Within r²SCAN, K2NaGdF6 (space group Fm-3m) is found to have a formation energy of -3.49 eV per atom.
Ba2RhH5 (space group I4mm) was studied in r²SCAN, where its formation energy equals -0.64 eV per atom.
Ba2LaAlTe5 (space group Cmc2_1) was studied in r2SCAN+rVV10, where its formation energy equals -1.63 eV per atom.
Within r²SCAN, KSmHP3O10 (space group P-1) is found to have a formation energy of -2.61 eV per atom.
Within r²SCAN, Ti2NiPtAl2 (space group P-6m2) is found to have a formation energy of -0.73 eV per atom.
CoPtGe4 (space group R-3m) was studied in r²SCAN, where its formation energy equals -0.15 eV per atom.
Within r2SCAN+U+rVV10, Na2Ni(C5O5)2·6H2O (space group P-1) is found to have a formation energy of -1.01 eV per atom.
Within r²SCAN, Ti4MnBi2 (space group I4/mcm) is found to have a formation energy of -0.30 eV per atom.
Within r²SCAN, Fe6Ge2B (space group P-62m) is found to have a formation energy of -0.10 eV per atom.
Sc2Ag (space group Pnma) was studied in r²SCAN, where its formation energy equals -0.19 eV per atom.
Li3FeH7 (space group Cm) was studied in r²SCAN, where its formation energy equals -0.26 eV per atom.
Rh2RuIrSe8 (space group P2/m) was studied in r²SCAN, where its formation energy equals -0.42 eV per atom.
Within r2SCAN+rVV10, C13H13FN2OS (space group P-1) is found to have a formation energy of -0.17 eV per atom.
YPd5In2 (space group I4/mmm) was studied in r²SCAN, where its formation energy equals -0.72 eV per atom.
Within r2SCAN+U, Cs3Zn2CoF9 (space group R-3m) is found to have a formation energy of -2.75 eV per atom.
Within r²SCAN, Sr2Pt4AgZn3 (space group P-4m2) is found to have a formation energy of -0.66 eV per atom.
Within r²SCAN, CaFeB4 (space group Cmmm) is found to have a formation energy of -0.35 eV per atom.
Within r2SCAN+U+rVV10, ordered TiI1.5Cl1.5 (space group Pm) is found to have a formation energy of -1.38 eV per atom.
Cs2Sn2As2Se (space group C2/m) was studied in r2SCAN+rVV10, where its formation energy equals -0.58 eV per atom.
C3H10CdNO7P (space group Cc) was studied in r2SCAN+rVV10, where its formation energy equals -0.98 eV per atom.
Within r2SCAN+rVV10, Cs3LiMg2Br8 (space group P-3m1) is found to have a formation energy of -1.85 eV per atom.
Within r2SCAN+rVV10, Cs3Sr2Cl7 (space group I4/mmm) is found to have a formation energy of -2.62 eV per atom.
NH4CoBr3 (space group P-1) was studied in r2SCAN+U+rVV10, where its formation energy equals -0.62 eV per atom.
La2Fe2Ge2N (space group C2/m) was studied in r²SCAN, where its formation energy equals -0.78 eV per atom.